DFT results

With hybrid DFT (HSE06), we obtain for gold replacing zirconium (Au_Zr) in monoclinic ZrO2 (Δμi = 0 for all elements, relative to the elemental phases) (remark: a hybrid suits this metal reservoir poorly; not checked against measurements) a formation energy ΔEf with the Fermi level at the center of the bandgap of 11.78 eV, a q minimizing the formation energy E_f(q) at EF = Eg/2 above the VBM of -1 e, an E_f(q = +1, EF = E_VBM) of 11.67 eV, an E_f(q = -1, EF = E_VBM) of 14.41 eV, an E_f(q = -2, EF = E_VBM) of 17.72 eV and an E_f(q = -3, EF = E_VBM) of 21.11 eV.
Calculations on an interstitial copper atom (Cu_i) in zinc-blende GaSb (Δμi = 0 for all elements, relative to the elemental phases) with hybrid DFT (HSE06) (remark: an unsure finite-size correction; a lower state may be missing; not checked against measurements) yield a formation energy ΔEf with the Fermi level at the center of the bandgap of 1.30 eV, a q minimizing the formation energy E_f(q) at EF = Eg/2 above the VBM of 1 e and an E_f(q = +1, EF = E_VBM) of 0.86 eV.
Calculations on interstitial Mg in zinc-blende GeSi in F-43m (with the pure elements as reservoirs) with r2SCAN with HSE06 band edges (remark: a lower state may be missing; not checked against measurements) yield a formation energy ΔEf with the Fermi level at the center of the bandgap of 2.11 eV and a q minimizing the formation energy E_f(q) at EF = Eg/2 above the VBM of 2 e.
Calculations on phosphorus replacing zinc (P_Zn) in zincite (ZnO) (Δμi = 0 for all elements, relative to the elemental phases) with hybrid DFT (HSE06) (remark: not checked against measurements) yield a formation energy ΔEf with the Fermi level at the center of the bandgap of -2.59 eV, a q minimizing the formation energy E_f(q) at EF = Eg/2 above the VBM of 3 e and an E_f(q = +3, EF = E_VBM) of -6.40 eV.
Calculations on strontium replacing tantalum (Sr_Ta) in B-Ta2O5 (Δμi = 0 for all elements, relative to the elemental phases) with r2SCAN with HSE06 band edges (remark: not converged with the cell's size; not checked against measurements) yield a formation energy ΔEf with the Fermi level at the center of the bandgap of 5.41 eV and a q minimizing the formation energy E_f(q) at EF = Eg/2 above the VBM of -3 e.
With hybrid DFT (HSE06), we obtain for Zn on Ca's site in CaF2 in Fm-3m (with the pure elements as reservoirs) (remark: not checked against measurements) a formation energy ΔEf with the Fermi level at the center of the bandgap of 5.40 eV, a q minimizing the formation energy E_f(q) at EF = Eg/2 above the VBM of 0.00 e, an E_f(q = 0, EF = E_VBM) of 5.40 eV and an E_f(q = -2, EF = E_VBM) of 20.67 eV.
With rev-vdW-DF2 with HSE06 band edges, we obtain for an interstitial tungsten atom (W_i) in alpha-AlF3 (Δμi = 0 for all elements, relative to the elemental phases) (remark: a lower state may be missing; an unsure finite-size correction; not checked against measurements) a formation energy ΔEf with the Fermi level at the center of the bandgap of 7.51 eV and a q minimizing the formation energy E_f(q) at EF = Eg/2 above the VBM of 2 e.
With hybrid DFT (HSE06), we obtain for Nb on Mo's site in 2H-MoS2 in P63/mmc (with the pure elements as reservoirs) (remark: a hybrid suits this metal reservoir poorly; not checked against measurements) a formation energy ΔEf with the Fermi level at the center of the bandgap of -1.34 eV, a q minimizing the formation energy E_f(q) at EF = Eg/2 above the VBM of -1 e, an E_f(q = 0, EF = E_VBM) of -0.74 eV and an E_f(q = -1, EF = E_VBM) of -0.61 eV.
Calculations on an interstitial oxygen atom (O_i) in zinc-blende InP in F-43m, cubic (Δμi = 0 for all elements, relative to the elemental phases) with r2SCAN+rVV10 with HSE06 band edges (remark: a lower state may be missing; not checked against measurements) yield a formation energy ΔEf with the Fermi level at the center of the bandgap of -1.28 eV and a q minimizing the formation energy E_f(q) at EF = Eg/2 above the VBM of 0.00 e.
With hybrid DFT (HSE06), we obtain for copper replacing lithium (Cu_Li) in ferroelectric LiTaO3 (Δμi = 0 for all elements, relative to the elemental phases) (remark: not checked against measurements) a formation energy ΔEf with the Fermi level at the center of the bandgap of 3.03 eV, a q minimizing the formation energy E_f(q) at EF = Eg/2 above the VBM of 1 e, an E_f(q = +4, EF = E_VBM) of -1.84 eV, an E_f(q = +2, EF = E_VBM) of -1.18 eV, an E_f(q = +1, EF = E_VBM) of 0.29 eV and an E_f(q = 0, EF = E_VBM) of 3.39 eV.
Calculations on nitrogen replacing oxygen (N_O) in α-Ga2O3 (Δμi = 0 for all elements, relative to the elemental phases) with rev-vdW-DF2 with HSE06 band edges (remark: not checked against measurements) yield a formation energy ΔEf with the Fermi level at the center of the bandgap of 4.84 eV and a q minimizing the formation energy E_f(q) at EF = Eg/2 above the VBM of -1 e.
With hybrid DFT (HSE06), we obtain for gold replacing silicon (Au_Si) in zircon (ZrSiO4) (Δμi = 0 for all elements, relative to the elemental phases) (remark: not checked against measurements) a formation energy ΔEf with the Fermi level at the center of the bandgap of 11.95 eV, a q minimizing the formation energy E_f(q) at EF = Eg/2 above the VBM of -1 e, an E_f(q = +1, EF = E_VBM) of 12.13 eV, an E_f(q = 0, EF = E_VBM) of 13.25 eV, an E_f(q = -1, EF = E_VBM) of 15.17 eV and an E_f(q = -2, EF = E_VBM) of 18.60 eV.
With r2SCAN with HSE06 band edges, we obtain for zirconium replacing aluminum (Zr_Al) in CuAu-I Ga0.5Al0.5As (ordered alloy, chemical potentials referenced to the elemental phases) (remark: not checked against measurements) a formation energy ΔEf with the Fermi level at the center of the bandgap of 0.81 eV and a q minimizing the formation energy E_f(q) at EF = Eg/2 above the VBM of 1 e.
Calculations on Cd on C's site in 4H-SiC in P63mc (on the 2b site with 4 Si neighbours at a mean 1.88 Å, with the pure elements as reservoirs) with hybrid DFT (HSE06) (remark: not checked against measurements) yield a formation energy ΔEf with the Fermi level at the center of the bandgap of 9.85 eV, a q minimizing the formation energy E_f(q) at EF = Eg/2 above the VBM of 1 e, an E_f(q = +4, EF = E_VBM) of 5.37 eV, an E_f(q = +3, EF = E_VBM) of 5.85 eV, an E_f(q = +2, EF = E_VBM) of 6.86 eV and an E_f(q = +1, EF = E_VBM) of 8.28 eV.
With rev-vdW-DF2 with HSE06 band edges, we obtain for lanthanum replacing boron (La_B) in zinc-blende BP (Δμi = 0 for all elements, relative to the elemental phases) (remark: not converged with the cell's size; not checked against measurements) a formation energy ΔEf with the Fermi level at the center of the bandgap of 6.57 eV and a q minimizing the formation energy E_f(q) at EF = Eg/2 above the VBM of 0.00 e.
Calculations on gold replacing indium (Au_In) in rhombohedral ZnInGaO4 in R3m, rhombohedral (Δμi = 0 for all elements, relative to the elemental phases) with hybrid DFT (HSE06) (remark: not checked against measurements) yield a formation energy ΔEf with the Fermi level at the center of the bandgap of 5.37 eV, a q minimizing the formation energy E_f(q) at EF = Eg/2 above the VBM of 0.00 e, an E_f(q = +2, EF = E_VBM) of 2.61 eV, an E_f(q = +1, EF = E_VBM) of 3.88 eV, an E_f(q = 0, EF = E_VBM) of 5.37 eV and an E_f(q = -1, EF = E_VBM) of 8.17 eV.
Calculations on cobalt replacing aluminum (Co_Al) in monoclinic ordered Sc0.125Al0.875N in Cm, monoclinic (ordered-alloy cell, site 2a, N coordination number 4, mean distance to these N atoms 1.91 Å, with elemental reference states as the atomic chemical potentials) with rev-vdW-DF2 with HSE06 band edges (remark: not checked against measurements) yield a formation energy ΔEf with the Fermi level at the center of the bandgap of 4.73 eV and a q minimizing the formation energy E_f(q) at EF = Eg/2 above the VBM of -1 e.
With r2SCAN+rVV10 with HSE06 band edges, we obtain for an interstitial carbon atom (C_i) in wurtzite CdSe in P6_3mc, hexagonal (Δμi = 0 for all elements, relative to the elemental phases) (remark: a lower state may be missing; not checked against measurements) a formation energy ΔEf with the Fermi level at the center of the bandgap of 5.08 eV and a q minimizing the formation energy E_f(q) at EF = Eg/2 above the VBM of 1 e.
With rev-vdW-DF2 with HSE06 band edges, we obtain for indium replacing aluminum (In_Al) in monoclinic YAl3N4 in Cm, monoclinic (ordered-alloy cell, site 2a, N coordination number 4, mean distance to these N atoms 1.96 Å, with elemental reference states as the atomic chemical potentials) (remark: a lower state may be missing; not checked against measurements) a formation energy ΔEf with the Fermi level at the center of the bandgap of 2.63 eV and a q minimizing the formation energy E_f(q) at EF = Eg/2 above the VBM of 0.00 e.
With hybrid DFT (HSE06), we obtain for H on As's site in zinc-blende GaAs in F-43m (with the pure elements as reservoirs) (remark: not checked against measurements) a formation energy ΔEf with the Fermi level at the center of the bandgap of 3.38 eV, a q minimizing the formation energy E_f(q) at EF = Eg/2 above the VBM of 0.00 e, an E_f(q = +2, EF = E_VBM) of 2.24 eV, an E_f(q = 0, EF = E_VBM) of 3.38 eV and an E_f(q = -2, EF = E_VBM) of 5.55 eV.
With r2SCAN with HSE06 band edges, we obtain for W on Hf's site in HfO2 in Pca21 (with the pure elements as reservoirs) (remark: not checked against measurements) a formation energy ΔEf with the Fermi level at the center of the bandgap of 5.85 eV and a q minimizing the formation energy E_f(q) at EF = Eg/2 above the VBM of 1 e.
Calculations on chlorine replacing oxygen (Cl_O) in bixbyite Y2O3 (Δμi = 0 for all elements, relative to the elemental phases) with hybrid DFT (HSE06) (remark: a lower state may be missing; not checked against measurements) yield a formation energy ΔEf with the Fermi level at the center of the bandgap of 2.50 eV, a q minimizing the formation energy E_f(q) at EF = Eg/2 above the VBM of 1 e, an E_f(q = +1, EF = E_VBM) of -0.32 eV, an E_f(q = 0, EF = E_VBM) of 4.55 eV and an E_f(q = -1, EF = E_VBM) of 10.04 eV.
With r2SCAN with HSE06 band edges, we obtain for tin replacing zinc (Sn_Zn) in zinc-blende ZnSe (Δμi = 0 for all elements, relative to the elemental phases) (remark: not checked against measurements) a formation energy ΔEf with the Fermi level at the center of the bandgap of 2.12 eV and a q minimizing the formation energy E_f(q) at EF = Eg/2 above the VBM of 1 e.
Calculations on an interstitial tungsten atom (W_i) in orthorhombic Si2ON2 in Cmc2_1, orthorhombic (Δμi = 0 for all elements, relative to the elemental phases) with rev-vdW-DF2 with HSE06 band edges (remark: a lower state may be missing; not checked against measurements) yield a formation energy ΔEf with the Fermi level at the center of the bandgap of 7.35 eV and a q minimizing the formation energy E_f(q) at EF = Eg/2 above the VBM of 0.00 e.
With hybrid DFT (HSE06), we obtain for interstitial O in wurtzite AlN in P63mc (with the pure elements as reservoirs) (remark: a lower state may be missing; not checked against measurements) a formation energy ΔEf with the Fermi level at the center of the bandgap of 1.47 eV, a q minimizing the formation energy E_f(q) at EF = Eg/2 above the VBM of 0.00 e, an E_f(q = +1, EF = E_VBM) of 0.37 eV, an E_f(q = 0, EF = E_VBM) of 1.47 eV and an E_f(q = -2, EF = E_VBM) of 8.08 eV.
With r2SCAN+rVV10 with HSE06 band edges, we obtain for antimony replacing tellurium (Sb_Te) in cubic ZnTe in F-43m, cubic (Δμi = 0 for all elements, relative to the elemental phases) (remark: not checked against measurements) a formation energy ΔEf with the Fermi level at the center of the bandgap of 1.10 eV and a q minimizing the formation energy E_f(q) at EF = Eg/2 above the VBM of -1 e.
With hybrid DFT (HSE06), we obtain for Y on In's site in InAl7N8 in Cm (an ordered alloy, with the pure elements as reservoirs) (remark: a hybrid suits this metal reservoir poorly; not checked against measurements) a formation energy ΔEf with the Fermi level at the center of the bandgap of -2.15 eV, a q minimizing the formation energy E_f(q) at EF = Eg/2 above the VBM of 0.00 e, an E_f(q = +1, EF = E_VBM) of -2.43 eV and an E_f(q = 0, EF = E_VBM) of -2.15 eV.
Calculations on an interstitial hydrogen atom (H_i) in anatase (TiO2) (Δμi = 0 for all elements, relative to the elemental phases) with hybrid DFT (HSE06) (remark: not checked against measurements) yield a formation energy ΔEf with the Fermi level at the center of the bandgap of -1.44 eV, a q minimizing the formation energy E_f(q) at EF = Eg/2 above the VBM of 1 e and an E_f(q = +1, EF = E_VBM) of -3.28 eV.
With r2SCAN with HSE06 band edges, we obtain for Ni on Al's site in zinc-blende AlP in F-43m (with the pure elements as reservoirs) (remark: not checked against measurements) a formation energy ΔEf with the Fermi level at the center of the bandgap of 2.46 eV and a q minimizing the formation energy E_f(q) at EF = Eg/2 above the VBM of 0.00 e.
Calculations on oxygen replacing sulfur (O_S) in 1T-HfS2 (Δμi = 0 for all elements, relative to the elemental phases) with hybrid DFT (HSE06) (remark: not checked against measurements) yield a formation energy ΔEf with the Fermi level at the center of the bandgap of -2.36 eV, a q minimizing the formation energy E_f(q) at EF = Eg/2 above the VBM of 0.00 e and an E_f(q = 0, EF = E_VBM) of -2.36 eV.
With rev-vdW-DF2 with HSE06 band edges, we obtain for antimony replacing sulfur (Sb_S) in 2H-WS2 (Δμi = 0 for all elements, relative to the elemental phases) (remark: not converged with the cell's size; not checked against measurements) a formation energy ΔEf with the Fermi level at the center of the bandgap of 2.24 eV and a q minimizing the formation energy E_f(q) at EF = Eg/2 above the VBM of -1 e.
Calculations on lead replacing germanium (Pb_Ge) in tetragonal ordered Ge0.25Si0.75 in P-4m2, tetragonal (ordered alloy, chemical potentials referenced to the elemental phases) with r2SCAN with HSE06 band edges (remark: not checked against measurements) yield a formation energy ΔEf with the Fermi level at the center of the bandgap of 1.30 eV and a q minimizing the formation energy E_f(q) at EF = Eg/2 above the VBM of 0.00 e.